When one impact of a neutral 25 eV Xe atom on clean (110)-oriented tungsten surface (incidence: normal, impact parameters: 0.87 Å (first-layer W) and 0.84 Å (W, 2.1 Å deep), slab temperature: 0 K, depth origin: topmost host atom, positive downward) is calculated with r2SCAN molecular dynamics (remark: one trajectory, not a mean), the kinetic energy of the slab (at 273.8 fs) is 7.99 eV and the kinetic energy of the slab (at 399.8 fs) is 4.02 eV.
We ran r2SCAN molecular dynamics on one impact of a neutral 15 eV Ar atom on chlorinated m-HfO2(-111) with 2.3 singly coordinated and 6.9 bridging Cl per nm² (incident along the normal, aimed at a point 0.1 Å from the highest Hf atom, on a line that passes 0.10 Å from Hf at the top and 1.27 Å from O 1.5 Å below the top, slab at 0 K, depths below the host's highest atom, negative above it) (remark: one trajectory, not a mean) and found that its kinetic energy of the slab (at 1.3 fs) is 0.00 eV, its kinetic energy of the slab (at 8.9 fs) is 0.00 eV, its kinetic energy of the slab (at 16.6 fs) is 0.01 eV, its kinetic energy of the slab (at 24.3 fs) is 0.14 eV, its kinetic energy of the slab (at 34.3 fs) is 1.42 eV and its kinetic energy of the slab (at 44.2 fs) is 3.90 eV.
We ran r2SCAN molecular dynamics on one impact of a neutral 50 eV Ar atom on Si(111) with one CH3 on each top-layer Si atom (θ_i = 0°, aimed at a spot 0.1 Å from the highest-lying Si atom, trajectory line 0.96 Å from H lying 2.3 Å above the top and 0.99 Å from H lying 2.3 Å above the top, T = 0 K, depth counted down from the host's highest atom, negative above it) (remark: one trajectory, not a mean) and found that its kinetic energy of the slab (at 0.8 fs) is 0.00 eV, its kinetic energy of the slab (at 5 fs) is 0.00 eV, its kinetic energy of the slab (at 9.2 fs) is 0.10 eV, its kinetic energy of the slab (at 13.7 fs) is 3.19 eV, its kinetic energy of the slab (at 14.7 fs) is 4.99 eV and its kinetic energy of the slab (at 19.7 fs) is 12.03 eV.
We ran r2SCAN molecular dynamics on one impact of a neutral 35 eV Ar atom on adsorbate-free amorphous InGaZnO4 (incident along the surface normal, impact point 0.1 Å from the centre of the widest gap among the topmost atoms, path 1.13 Å from O at 1.8 Å below the top and 1.83 Å from Zn at 2.4 Å below the top, substrate at 0 K, depths relative to the highest host atom, positive downward) (remark: one trajectory, not a mean; a learned potential made the glass) and found that its kinetic energy of the slab (at 35.4 fs) is 10.42 eV, its kinetic energy of the slab (at 42.7 fs) is 9.58 eV, its kinetic energy of the slab (at 65.2 fs) is 14.50 eV, its kinetic energy of the slab (at 83.4 fs) is 18.30 eV, its kinetic energy of the slab (at 181.5 fs) is 12.75 eV and its kinetic energy of the slab (at 261.7 fs) is 11.95 eV.
When one impact of a neutral 5 eV H atom on reorganized amorphous Si3N4 network with fluorine and NH present (impinging along the normal, aimed 0.1 Å from the highest Si, with the line 0.69 Å from an F atom 0.6 Å over the top and 0.10 Å from an Si atom 0.8 Å under the top, surface at 0 K, depths below the host's highest atom (above it negative)) is calculated with r2SCAN molecular dynamics (remark: the total energy wasn't well conserved; one trajectory, not a mean; a learned potential made the glass), the kinetic energy of the slab (at 54.1 fs) is 0.45 eV and the kinetic energy of the slab (at 94.8 fs) is 0.67 eV.
We ran r2SCAN molecular dynamics on one impact of a neutral 50 eV Ar atom on half-monolayer O on Mo(110), (2×1) structure with O in threefold-coordinated hollow sites (θ_i = 0°, aimed at a spot 0.1 Å from the highest-lying Mo atom, trajectory line 1.77 Å from O lying 1.1 Å above the top and 1.78 Å from O lying 1.1 Å above the top, T = 0 K, depth counted down from the host's highest atom, negative above it) (remark: one trajectory, not a mean) and found that its kinetic energy of the slab (at 0.8 fs) is 0.00 eV, its kinetic energy of the slab (at 5 fs) is 0.00 eV, its kinetic energy of the slab (at 9.2 fs) is 0.00 eV, its kinetic energy of the slab (at 13.5 fs) is 0.11 eV, its kinetic energy of the slab (at 18 fs) is 1.16 eV and its kinetic energy of the slab (at 21.3 fs) is 7.67 eV.
We ran r2SCAN molecular dynamics on one impact of a neutral 25 eV Ar atom on dimerized Si0.5Ge0.5(100) (2×1) with one Cl adsorbed on every dimer atom (impinging along the normal, aimed 0.1 Å from the highest Si, with the line 0.64 Å from an Cl atom 1.9 Å over the top and 0.10 Å from an Si atom in the top level, surface at 0 K, depths below the host's highest atom (above it negative)) (remark: one trajectory, not a mean) and found that its kinetic energy of the slab (at 1.2 fs) is 0.00 eV, its kinetic energy of the slab (at 7.1 fs) is 0.00 eV, its kinetic energy of the slab (at 13 fs) is 0.01 eV, its kinetic energy of the slab (at 19.3 fs) is 0.55 eV, its kinetic energy of the slab (at 25.6 fs) is 5.86 eV and its kinetic energy of the slab (at 29.6 fs) is 11.44 eV.
We ran r2SCAN molecular dynamics on one impact of a neutral 25 eV Xe atom on amorphous SiO2 grafted with 4.1 Si-CH3 per nm² (normal impact, aimed 0.1 Å from the top Si atom, perpendicular distances of the path 1.28 Å to H 1.7 Å above the top and 1.40 Å to C 0.8 Å above the top, slab temperature 0 K, depth zero at the host's highest atom, positive into the slab, negative above) (remark: the total energy wasn't well conserved; one trajectory, not a mean; a learned potential made the glass) and found that its kinetic energy of the slab (at 479.1 fs) is 5.89 eV and its kinetic energy of the slab (at 519.6 fs) is 5.28 eV.